Formula; System; Method; Remark; Result
Si(111), with one H on each top Si atom; etch step (*Si)GeH2F + H2O(g) → *SiH + GeH2F(OH)(g) (H2O breaking the last Ge-Si back bond), 1.15 nm² cell; transition-state theory on HSE06-D3(BJ)//r²SCAN+rVV10; r2SCAN+rVV10 missed its lab check on barriers; "log10(r/s⁻¹) for barrier crossing per vacant site from the gas at 1 Torr and 25 °C -21.8; log10(r/s⁻¹) for barrier crossing per vacant site from the gas at 1 Torr and 250 °C -11.5; log10(r/s⁻¹) for barrier crossing per vacant site from the gas at 1 Torr and 600 °C -5.8; log10 of the elementary-step rate constant in s⁻¹ from the adsorbed state at T = 25 °C -16.1; log10 of the elementary-step rate constant in s⁻¹ from the adsorbed state at T = 250 °C -4.3"
amorphous SiO2 with 4.1×10¹⁴ F atoms/cm²; ligand transfer F* + Al(CH3)3 → CH3* + AlF(CH3)2, which hands CH3 to a top Si atom (originally bonded to 3 O and 1 F), 1.45 nm² cell; transition-state theory on ωB97M-V//r²SCAN+rVV10 with a CCSD(T) cluster correction; "r2SCAN+rVV10 missed its lab check on barriers; one patch of a glass that a learned potential made"; "log10(rate/s⁻¹) per free site, from the gas at 1 Torr and 150 °C -6.4; log10(rate/s⁻¹) per free site, from the gas at 1 Torr and 250 °C -5.4; log10(rate/s⁻¹) per free site, from the gas at 1 Torr and 350 °C -4.6; log10 k_ads→TS (s⁻¹) at 150 °C, adsorbed state as reactant -1.4; log10 k_ads→TS (s⁻¹) at 250 °C, adsorbed state as reactant 0.9; log10 k_ads→TS (s⁻¹) at 350 °C, adsorbed state as reactant 2.4"